Formula; Space group; Case; Method; Remark; Result
monoclinic ZrO2; P21/c; interstitial Co, with the pure elements as reservoirs; DFT-HSE06; "a lower state may be missing; a hybrid suits this metal reservoir poorly; not checked against measurements"; E_f(q = -1, E_F = E_VBM) 7.99 eV
the gas-phase dissociative electron attachment e⁻ + SiMe2(OtBu) → SiMe(OtBu)⁻ + CH3; -; -; PBE0-D3(BJ)//ωB97X-D3(BJ); not checked against measurements; thermodynamic threshold energy at 0 K 2.16 eV